Computed values

compound, theory, remark, result
"amorphous germanium-arsenic-tellurium-selenium (25 at.% Ge, 11 at.% As, 35 at.% Te and 29 at.% Se)", r2SCAN with HSE06's shift, "a learned potential made the glass; this method failed a lab check: Tauc gap, between like materials", computed Tauc bandgap E_g 0.899 eV
amorphous Al-doped SnO₂ (22 cation % Al), r2SCAN with HSE06's shift, a learned potential made the glass, computed Tauc bandgap E_g 2.47 eV; index of refraction at 633 nm 2.004
a-Al₂₁.₉Si₁₈O₄₂.₇N₁₇.₄, r2SCAN with HSE06's shift, a learned potential made the glass, computed Tauc bandgap E_g 5.28 eV; index of refraction at 633 nm 1.748
a-(Zr₀.₅₂Hf₀.₂₈Ti₀.₂)O₂, r2SCAN with HSE06's shift, a learned potential made the glass, computed Tauc bandgap E_g 4.27 eV; index of refraction at 633 nm 2.207